First-principles data

Compound; Theory; Remark; Result
I-42d AgInS2(101) on I-42d CdGeAs2(101), fit 2; r2SCAN+rVV10 with HSE06 band edges; this method missed its lab check; "valence band offset of AgInS2 with respect to CdGeAs2 -0.57 eV; conduction band offset of AgInS2 with respect to CdGeAs2 0.43 eV"
FeSe2(101)/AlInAs2(001) [zincblende (100)] junction; r2SCAN+rVV10 with HSE06 band edges; -; "valence band offset of FeSe2 with respect to AlInAs2 0.32 eV; conduction band offset of FeSe2 with respect to AlInAs2 0.47 eV"
BaO2(001)/Bi2Te3(0001) junction; r2SCAN+rVV10 with HSE06 band edges; -; "valence band offset of BaO2 with respect to Bi2Te3 -0.40 eV; conduction band offset of BaO2 with respect to Bi2Te3 3.37 eV"
FeSe2(001)/Ba3P2O8(0001) junction; r2SCAN+rVV10 with HSE06 band edges; -; "valence band offset of FeSe2 with respect to Ba3P2O8 0.76 eV; conduction band offset of FeSe2 with respect to Ba3P2O8 -4.74 eV"
Bi2Te3(0001)/WO3(001) junction; r2SCAN+rVV10 with HSE06 band edges; -; "valence band offset of Bi2Te3 with respect to WO3 1.83 eV; conduction band offset of Bi2Te3 with respect to WO3 0.25 eV"
AlInAs2(001) [zincblende (100)]/CdGeAs2(100) junction, coincidence cell 4; r2SCAN+rVV10 with HSE06 band edges; not checked against measurements; valence band offset of AlInAs2 with respect to CdGeAs2 -0.27 eV
P42/mnm GeO2(101) on R-3m Bi2Te3(0001); r2SCAN+rVV10 with HSE06 band edges; -; "valence band offset of GeO2 with respect to Bi2Te3 -3.16 eV; conduction band offset of GeO2 with respect to Bi2Te3 0.51 eV"
GaSb(100)/ZnSnAs2(100) junction, coincidence cell 3; HSE06; not checked against measurements; "valence band offset of GaSb with respect to ZnSnAs2 0.47 eV; conduction band offset of GaSb with respect to ZnSnAs2 0.46 eV"
BAsO4(100)/BeO(10-10) junction; r2SCAN+rVV10 with HSE06 band edges; -; "valence band offset of BAsO4 with respect to BeO -3.75 eV; conduction band offset of BAsO4 with respect to BeO -6.60 eV"
I4/mmm Sr2ZnN2(001) on Pm-3m Sr3BiN(100); r2SCAN+rVV10 with HSE06 band edges; this method missed its lab check; valence band offset of Sr2ZnN2 with respect to Sr3BiN -0.47 eV
FeSe2(101)/IrAs3(100) junction; r2SCAN+rVV10 with HSE06 band edges; -; "valence band offset of FeSe2 with respect to IrAs3 -1.03 eV; conduction band offset of FeSe2 with respect to IrAs3 -0.20 eV"
F-43m GaSb(110) on Pnma LaYO3(001); r2SCAN+rVV10 with HSE06 band edges; -; "valence band offset of GaSb with respect to LaYO3 2.97 eV; conduction band offset of GaSb with respect to LaYO3 -2.71 eV"
ZnSb(100)/Ga2AsP(001) [zincblende (100)] junction; r2SCAN+rVV10 with HSE06 band edges; -; "valence band offset of ZnSb with respect to Ga2AsP 0.76 eV; conduction band offset of ZnSb with respect to Ga2AsP -0.43 eV"
CdSnP2(100)/MgSiAs2(001) junction; r2SCAN+rVV10; not checked against measurements; valence band offset of CdSnP2 with respect to MgSiAs2 0.03 eV
ZnSiAs2(110)/SiGe(110) junction; r2SCAN+rVV10 with HSE06 band edges; not checked against measurements; "valence band offset of ZnSiAs2 with respect to SiGe -0.47 eV; conduction band offset of ZnSiAs2 with respect to SiGe 0.21 eV"
R-3m Bi2GeTe4(0001) on Fm-3m Li2O(111); r2SCAN+rVV10 with HSE06 band edges; this method missed its lab check; "valence band offset of Bi2GeTe4 with respect to Li2O 0.39 eV; conduction band offset of Bi2GeTe4 with respect to Li2O -6.17 eV"
Fm-3m ScN(100) on F-43m SiC(110); r2SCAN+rVV10; this method missed its lab check; "valence band offset of ScN with respect to SiC 0.36 eV; conduction band offset of ScN with respect to SiC -1.02 eV"
ZnSnAs2(100)/CdSnAs2(100) junction, coincidence cell 2; r2SCAN+rVV10 with HSE06 band edges; not checked against measurements; valence band offset of ZnSnAs2 with respect to CdSnAs2 0.02 eV
FeP2(010)/Cd2GeAs4(100) junction; r2SCAN+rVV10 with HSE06 band edges; -; "valence band offset of FeP2 with respect to Cd2GeAs4 -1.00 eV; conduction band offset of FeP2 with respect to Cd2GeAs4 -0.20 eV"
Ge(100)/Si3Ge(110) [diamond structure (100)] junction, coincidence cell 2; r2SCAN+rVV10; not checked against measurements; "valence band offset of Ge with respect to Si3Ge 0.48 eV; conduction band offset of Ge with respect to Si3Ge 0.38 eV"
AgInSe2(101)/ZnSnAs2(101) junction, coincidence cell 2; r2SCAN+rVV10; this method missed its lab check; "valence band offset of AgInSe2 with respect to ZnSnAs2 -0.24 eV; conduction band offset of AgInSe2 with respect to ZnSnAs2 -0.17 eV"
Ge(100)/InGaSb2(001) [zincblende (100)] junction; r2SCAN+rVV10 with HSE06 band edges; this method missed its lab check; "valence band offset of Ge with respect to InGaSb2 0.04 eV; conduction band offset of Ge with respect to InGaSb2 0.62 eV"
P21 Te2O5(001) on I41/amd TiO2(101); r2SCAN+rVV10 with HSE06 band edges; -; "valence band offset of Te2O5 with respect to TiO2 -0.23 eV; conduction band offset of Te2O5 with respect to TiO2 -0.49 eV"
MnF2(110)/InGaSb2(100) [zincblende (110)] junction; r2SCAN+rVV10 with HSE06 band edges; -; "valence band offset of MnF2 with respect to InGaSb2 -2.49 eV; conduction band offset of MnF2 with respect to InGaSb2 2.23 eV"
ZnSnP2(100)/InP(100) junction, coincidence cell 2; r2SCAN+rVV10; not checked against measurements; valence band offset of ZnSnP2 with respect to InP 0.19 eV